{"compound": "baddeleyite (O2Zr)", "system": "Co_Zr center, charge -1, spin 2, about C1 symmetry, nucleus: O with 3 Zr at 2.12 to 2.25 Å and 1 Co at 2.30 Å, 2.3 Å from the atom with the most spin", "method": "DD-PBE0 on HSE06 geometries", "¹⁷O isotropic hyperfine coupling constant [MHz]": -7.31, "electron–nuclear dipolar coupling constant T for ¹⁷O (A∥ = A_iso + 2T) [MHz]": -2.54, "C_Q(¹⁷O) [MHz]": -1.05, "Voronoi spin population of the atom [electrons]": 0.051}